{"compound": "F on N's site near the interface of Si3N4 on the polar faces of GaN", "system": "6.1 Å into the GaN from interface 1, the Ga face, (0001), of GaN against Si3N4", "method": "HISS", "remark": "one site in one model; shallow levels aren't counted", "stable charge state at the VBM of GaN [e]": 2, "thermodynamically stable charge state at E_F = E_CBM in GaN [e]": 0.00}